crystal  system  functional  remark  result
amorphous ternary oxide containing gallium and zinc in a mole ratio of 1 to 1  O atom (neighbours Ga at 1.90 Å (which has 4 O), Zn at 1.97 Å (3 O), Zn at 2.05 Å (4 O), Zn at 2.13 Å (4 O); 3.48 Å from the defect) at interstitial H (charge -1; as H on metal; nearest metals Zn at 1.7 Å, Zn at 1.9 Å, Zn at 2.3 Å, Zn at 2.8 Å and Zn at 3.0 Å)  HSE06 on r2SCAN geometries  such values missed their lab check; a learned potential made the glass; usually not the lowest form at this charge; includes a lasting rearrangement of the glass  quadrupole coupling C_Q of ¹⁷O 2.10 MHz; field-gradient asymmetry η 0.61
non-crystalline Ga₂O₃  O atom (bonded to 3 Ga at 1.84 to 2.01 Å), defect-free, quenched sample 2  LAK on r2SCAN geometries  such values missed their lab check; a learned potential made the glass; the sign means little, as η is near 1  quadrupole coupling C_Q of ¹⁷O 4.57 MHz